formula & space group & case & method & remark & surface energy per unit area [J m-2] \\
\hline
C3 Nb2 Ti1 & #12 & (131) surface plane & r2SCAN & - & 1.65 \\
Fe1 Rh1 S4 & #14 & (010) surface plane & r2SCAN & - & 0.55 \\
cubic antiperovskite Ca$_{3}$PN & - & (211) surface plane & r²SCAN+rVV10 & - & 1.21 \\
C$_{11}$H$_{15}$BF$_{2}$ & #2 & (111) surface plane & r²SCAN+rVV10 & - & 0.12 \\
POBr3 & Pnma & (100) surface & r²SCAN+rVV10 & - & 0.18 \\
Bi2 I1 In1 Se4 & #63 & (010) surface plane & r²SCAN+rVV10 & - & 0.34 \\
Mg2 N4 Si1 Sn1 & #121 & (112) surface plane & r2SCAN & may be polar & 2.56 \\
P2 Sr1 Zn2 & #164 & (10-11) surface plane & r2SCAN & - & 0.48 \\
Br1 H4 P1 & #129 & (211) surface plane & r²SCAN+rVV10 & - & 0.28 \\
Al1 Fe4 Ge1 & #156 & (10-10) surface plane & r2SCAN & - & 1.77 \\
Bi2 O10 Se3 & #15 & (31-1) surface plane & r²SCAN+rVV10 & perhaps lowered by a distortion & 0.44 \\
Bi1 In1 O4 & #13 & (11-1) surface plane & r²SCAN+rVV10 & - & 1.35 \\